Calculated properties

[HSE06@PBE] BeCd2HgTe4 in Pmm2: calculated direct gap Eg,dir = 1.402 eV